1. double perovskite NaLa₂OsO₆: DFT (r2SCAN) calculated density 7.24 g/cc, energy relative to competing phases -37 meV/atom, E_coh per atom 6.06 eV per atom
2. Na2 Pd2 Sn1 [P3̄m1, no. 164]: DFT (r2SCAN) calculated density 6.03 g/cc, E_coh per atom 3.08 eV per atom, electronic density of states at the Fermi level N(EF) 0.298 per eV per atom